{"formula": "cinnabar (HgS)", "sg": "P3221", "xc": "DD-r2SCANH with spin-orbit coupling", "calculated energy gap [eV]": 2.37, "measured": "band gap = 2.0 eV (α (cinnabar, hexagonal))"}
{"formula": "GeTe2O6", "sg": "No. 14", "xc": "r²SCAN", "calculated energy gap [eV]": 4.48}
{"formula": "Cd2Ga2Se5", "sg": "P21", "xc": "HSE06", "calculated energy gap [eV]": 2.19}
{"formula": "Ti2CrO6", "sg": "No. 12", "xc": "r2SCAN+U", "calculated energy gap [eV]": 0.42}
{"formula": "ordered In0.5Al0.5Sb", "sg": "No. 115", "xc": "HSE06", "calculated energy gap [eV]": 1.20}
{"formula": "SbPS4 (antimony thiophosphate)", "sg": "No. 2", "xc": "r2SCAN+rVV10", "calculated energy gap [eV]": 2.19}
{"formula": "GaInSe3", "sg": "No. 169", "xc": "an optimally tuned hybrid with spin-orbit coupling", "calculated energy gap [eV]": 2.57}
{"formula": "HfBa2S4", "sg": "No. 139", "xc": "DD-r2SCANH with spin-orbit coupling", "calculated energy gap [eV]": 2.05}
{"formula": "InPrTe2", "sg": "No. 166", "xc": "HSE06", "remark": "4f levels left out", "calculated energy gap [eV]": 0.14}
{"formula": "Cd2SnSiP4", "sg": "I-4", "xc": "DD-r2SCANH with spin-orbit coupling", "calculated energy gap [eV]": 2.12}
{"formula": "RbTmBr4", "sg": "C2/c", "xc": "HSE06", "remark": "4f levels left out", "calculated energy gap [eV]": 5.38}
{"formula": "In5Pt2Sr", "sg": "No. 71", "xc": "r²SCAN", "calculated energy gap [eV]": 0.00}
{"formula": "monoclinic hafnia", "case": "start: r²SCAN", "xc": "GW (G₀W₀@r2SCAN)", "calculated energy gap [eV]": 6.24, "measured": "band gap = 5.8 eV (monoclinic)"}
{"formula": "CoSn-type TlPt", "case": "non-spin-polarized", "xc": "r²SCAN", "calculated energy gap [eV]": 0.00}
{"formula": "Al4Gd3SmO12", "sg": "No. 6", "xc": "HSE06", "remark": "4f levels left out", "calculated energy gap [eV]": 6.61}
{"formula": "AlRuCe", "sg": "No. 62", "xc": "r²SCAN", "calculated energy gap [eV]": 0.00}